First-principles data

| compound | symmetry | functional | quadrupole coupling size (S) [MHz] | highest NQR line (S) [MHz] |
|---|---|---|---|---|
| AuS₂Ta | P6̄m2 | r2SCAN | 9.97 | 4.98 |